Simulation summary

When ScMgAg (I4mm) is calculated with DFT-r2SCAN, the DOS(EF) is 0.68 per eV per atom. When Sc2ReB6 (Pbam) is calculated with DFT-r2SCAN, the DOS(EF) is 0.21 per eV per atom.